crystal, space group, case, method, remark, result
GeV2O6, P42/mnm, temperature: 300, Boltzmann equation in r2SCAN+U, without scattering by spins, mean lattice thermal conductivity at 300 K by the Boltzmann equation in r2SCAN+U 12.15 W/(m K); lattice thermal conductivity in r2SCAN+U at 300 K in the worst direction 11.35 W/(m K); ratio of the lattice thermal conductivity in r2SCAN+U at 300 K in the best direction to that in the worst 1.21
Ti2VO4, C2/m, temperature: 300, Boltzmann equation in r2SCAN+U, without scattering by spins, mean lattice thermal conductivity at 300 K by the Boltzmann equation in r2SCAN+U 18.98 W/(m K); lattice thermal conductivity in r2SCAN+U at 300 K in the worst direction 13.91 W/(m K); ratio of the lattice thermal conductivity in r2SCAN+U at 300 K in the best direction to that in the worst 1.59
Mg3WO6, R-3, temperature: 300, Boltzmann equation in r2SCAN+U, -, "mean lattice thermal conductivity at 300 K by the Boltzmann equation in r2SCAN+U 3.65 W/(m K); lattice thermal conductivity in its worst direction at 300 K by the Boltzmann equation in r2SCAN+U 3.39 W/(m K); ratio of the best direction's lattice thermal conductivity to the worst's at 300 K by the Boltzmann equation in r2SCAN+U 1.12; mean width of the phonons, as a share of their frequency, in r2SCAN+U at 300 K 3.7 %; share of the lattice thermal conductivity that is tunnelling between modes in r2SCAN+U at 300 K 21.71 %"
Mg2MnF6, P42/mnm, temperature: 300, Boltzmann equation in r2SCAN+U, without scattering by spins, mean lattice thermal conductivity at 300 K by the Boltzmann equation in r2SCAN+U 8.96 W/(m K); lattice thermal conductivity in r2SCAN+U at 300 K in the worst direction 8.41 W/(m K); ratio of the lattice thermal conductivity in r2SCAN+U at 300 K in the best direction to that in the worst 1.2
orthorhombic CrVO4, Cmcm, temperature: 300, Boltzmann equation in r2SCAN+U, without scattering by spins, mean lattice thermal conductivity at 300 K by the Boltzmann equation in r2SCAN+U 28.32 W/(m K); lattice thermal conductivity in r2SCAN+U at 300 K in the worst direction 26.5 W/(m K); ratio of the best direction's lattice thermal conductivity to the worst's at 300 K by the Boltzmann equation in r2SCAN+U 1.11
TiSnO4, P-421m, temperature: 300, Boltzmann equation in r2SCAN+U, -, "mean lattice thermal conductivity at 300 K by the Boltzmann equation in r2SCAN+U 10.91 W/(m K); lattice thermal conductivity in its worst direction at 300 K by the Boltzmann equation in r2SCAN+U 10.63 W/(m K); ratio of the best direction's lattice thermal conductivity to the worst's at 300 K by the Boltzmann equation in r2SCAN+U 1.08; mean width of the phonons, as a share of their frequency, at 300 K by the Boltzmann equation in r2SCAN+U 2.40 %; share of the lattice thermal conductivity that is tunnelling between modes at 300 K by the Boltzmann equation in r2SCAN+U 5.45 %"
NiAsO3, P-31m, "temperature: 300, grain: 50", Boltzmann equation in r2SCAN+U, without scattering by spins, mean lattice thermal conductivity at 300 K by the Boltzmann equation in r2SCAN+U 19.09 W/(m K); lattice thermal conductivity in its worst direction at 300 K by the Boltzmann equation in r2SCAN+U 14.77 W/(m K); ratio of the best direction's lattice thermal conductivity to the worst's at 300 K by the Boltzmann equation in r2SCAN+U 1.44; mean lattice thermal conductivity in r2SCAN+U at 300 K in grains of 50 nm 7.6 W/(m K)
Cu3MgFe2O8, C2/m, temperature: 300, Boltzmann equation in r2SCAN+U, without scattering by electrons or spins, mean lattice thermal conductivity at 300 K by the Boltzmann equation in r2SCAN+U 16.86 W/(m K); lattice thermal conductivity in r2SCAN+U at 300 K in the worst direction 13.48 W/(m K); ratio of the lattice thermal conductivity in r2SCAN+U at 300 K in the best direction to that in the worst 1.41